First-principles data

| Compound | Space group | System | Functional | Result |
|---|---|---|---|---|
| tetragonal Ti$_2$Ag$_5$ | I4/mmm | under uniaxial strain of +1.5% in the [100] direction | DFT-PBEsol | volume per atom 16.6 A^3/atom |
| monoclinic Ga$_5$AlP$_2$Sb$_4$ | C2 | - | PBEsol0 | theoretical minimum direct energy gap 1.774 eV |